Computed values

monoclinic Ge9Si5 [Cm], neutral Ge antisite on the Si site (Ge_Si) (site 2 of 5), 42-atom supercell, Ge-rich conditions by PW91 (remark: doubtful: it includes the strain energy of another functional's geometry) -> formation energy 0.19 eV